Computed values

Q: What does r²SCAN give for ordered MgScMo0.5W0.5O4 [C2/m, No. 12] (+0.75% uniaxial strain along [010]) (remark: not the ground state)?
A: The maximum local spin moment is 1.576 μ_B, the strain energy is 0.439 meV per atom and the applied uniaxial stress (σ > 0 for tension) is 1.629 GPa.

Q: What does LDA give for Li3SbS4 [P-43m, No. 215]?
A: The computed band gap is 1.11 eV.

Task: estimate the GGA-PBEsol result for MgZn4Te5 [R-3m].
Answer: enthalpy of formation -0.28 eV per atom

Task: estimate the r²SCAN result for rhombohedral KNbO3 [R3m] (+1.5% uniaxial strain along [1-100]).
Answer: lattice constant c 6.977 Å, density ρ 4.566 g/cm^3, mean nearest-neighbour distance 2.059 Å, shortest Nb nearest-neighbour distance 1.856 Å, maximum first-shell bond length around niobium 2.250 Å and mean transverse normal strain -0.419 %
In experiments on unstrained KNbO3 (perovskite type), the density is 4.62 g/cm³ (X-ray cell volume).